In-Ga-Zn oxide (amorphous, 1:2:1 metal atomic ratio), O atom (bonded to 2 Ga and 1 Zn; 3.94 Å from the defect) at an O vacancy holding one H (charge +1; as H on metal; the missing O was bonded to 1 In, 1 Ga and 1 Zn; nearest metals Ga at 1.7 Å, Zn at 1.9 Å, In at 2.9 Å, Zn at 3.5 Å and Ga at 3.5 Å)
functional: LAK on r²SCAN geometries
remark: such values missed their lab check; a learned potential made the glass; includes a lasting rearrangement of the glass
C_Q (e²qQ/h) of ¹⁷O: 4.08 MHz